According to HSE06 (relaxed in HSE06) + transition-state theory with r²SCAN prefactors, an O vacancy holding two H in amorphous InGaZnO4 (cooled at 270 K/ps) (mean over sites) (remark: a learned potential made the glass; not checked against measurements) has a lg of the lowest-barrier 2 metal–H → metal–H + hydroxyl rate in s⁻¹, 0 charge state, 100 °C of -3.2, a lg of the lowest-barrier 2 metal–H → metal–H + hydroxyl rate in s⁻¹, 0 charge state, 250 °C of 1.5 and a lg of the lowest-barrier 2 metal–H → metal–H + hydroxyl rate in s⁻¹, 0 charge state, 400 °C of 4.2.